Calculated properties

1. INT3 species formed when aqueous HF₂⁻ cleaves the Si-N bond of the SiCN cluster model SiF₃-N(CH₃)SiH₃, 3 further explicit waters, etchant at 1 mol/L, associative path; at this point: adduct: B3LYP-D4/C-PCM r(Si–N_leaving) 1.983 Å, new-bond length d(Si–O) 1.799 Å, angle θ between the newly formed bond and the bond to the leaving group (LG) 88 deg
2. INT2 for aqueous NH₃-assisted Si–N hydrolysis of the Si3N4 model cluster Si(NHSiH₃)(NH₂)₂-NHSiH₃, 3 further explicit waters, etchant at 1 mol/L, associative path; at this point: adduct: B3LYP-D4/C-PCM r(Si–N_leaving) 1.747 Å, new-bond length d(Si–O) 1.727 Å, angle θ between the newly formed bond and the bond to the leaving group (LG) 94 deg